Calculated properties

DFT-r2SCAN gives orthorhombic AlV2B2 (Cmmm, no. 65) (no spin) a volumetric mass density of 4.92 g/cm³, an E_coh of 5.69 eV atom⁻¹ and a N(E_F) of 0.968 per eV per atom.
r2SCAN+U gives cubic UAgF6 (Ia-3, no. 206) a volumetric mass density of 6.07 g/cm³ and an energy above the convex hull of competing phases of -55 meV/atom.